Simulation summary

## Ta2Cr3CN4 (space group Amm2)
revPBE results
net magnetization: 0.07 μB/atom

## Mg$_2$CdFeO$_4$ (space group P4/mmm), at 10 GPa
HSE06 results
net magnetization: 0.50 μB/atom